Computed values

r2SCAN meta-GGA gives NaLiV2O6 [C2/c] a calculated band gap of 3.52 eV.
HSE06 hybrid DFT gives CuSbS [Pnma] a calculated band gap of 0.62 eV.
HSE06 hybrid DFT predicts that Mg6VO8 [Fm-3m] has a calculated band gap of 2.95 eV.
GGA-PBEsol predicts that rock salt ThP has a calculated band gap of 0.00 eV. Experimentally, it has a band gap of 0 eV (rocksalt, metallic, no gap).
r²SCAN+U gives Cu7Mn11O24 [P1] a calculated band gap of 0.00 eV.
r²SCAN+rVV10 predicts that CuIn3P2S2 [P-4m2] has a calculated band gap of 0.31 eV.
HSE06 hybrid DFT predicts that SrBe2N2 [I4/mcm] has a calculated band gap of 3.13 eV.
r²SCAN+U gives ScWO4 [P2/c] a calculated band gap of 1.29 eV.